According to r2SCAN+rVV10, the band of the O-H stretch of weakly hydrogen-bonded OH bonded to Si (the higher in wavenumber of 2 such; one mode per cell) at the reacting site before the step O-Hf(C5H5)2Cl* + H2O → O-Hf(C5H5)2(OH)* + HCl (earlier: HfCp2Cl2 binds at O-H and loses Cl as HCl) on α-cristobalite SiO2(101) surface with 4.9 single silanol groups per nm² (cell area 1.6 nm²) (remark: such values missed their lab check in r2SCAN+rVV10; rough for a hydrogen-bonded group) has a Morse-corrected vibrational frequency of 3524 1/cm.